Formula  Symmetry  Theory  Remark  Energy of mixing from LaCO3F and YCO3F in the P-62m structure [meV/atom]
C3F3La2O9Y  Amm2  r2SCAN+D3(BJ)-ATM  doubtful: the cell and its end members may not have kept one structure  7.203